Calculated properties

SnZrO3 (P4mm), +0.5% uniaxial strain along [110]; r2SCAN; lattice constant a 4.092 Å; lattice constant c 4.332 Å; density 5.904 g/cm³; mean distance to the nearest neighbour 2.099 Å; shortest distance from Sn to its first shell of neighbours 2.431 Å; longest distance from Sn to its first shell of neighbours 2.431 Å
IrP (Pnma); SG4; calculated band gap 0.00 eV
Al$_{5}$P$_{2}$AsSb$_{2}$ (I$\bar{4}$m2); PBEsol (remark: doubtful); static dielectric constant 12.2
HfMn$_{3}$Zn$_{8}$ (P3m1); r2SCAN; lattice constant a 5.012 Å; lattice constant c 8.159 Å; density 8.104 g/cm³; mean distance to the nearest neighbour 2.603 Å
CaZnSSe (R3m); PET-MAD-S 1.6 (machine-learned potential); lowest optical phonon at the zone centre (negative if imaginary) 41.87 cm⁻¹
Ti$_{3}$SSe$_{5}$ (Cm); r2SCAN+rVV10; density of states within about 0.2 eV of the Fermi level 0.209 states/eV per atom
Ir$_{6}$NiRu (Cmmm), +1.2% biaxial strain in the (001) plane; r2SCAN; longest distance from Ru to its first shell of neighbours 2.727 Å; strain normal to the (001) plane -0.693 %
In$_{4}$AlPBi$_{4}$ (Imm2); r2SCAN; formation energy -0.09 eV/atom